{"formula": "orthorhombic Ru2NbSr3O9", "sg": "#65", "case": "+2% biaxial strain parallel to (001), zero out-of-plane strain", "xc": "PBE", "mean nearest-neighbour (NN) spacing [angstrom]": 2.161, "distance from oxygen to the closest atom in its first coordination shell [angstrom]": 2.000, "longest O bond length in the first coordination shell [angstrom]": 2.058}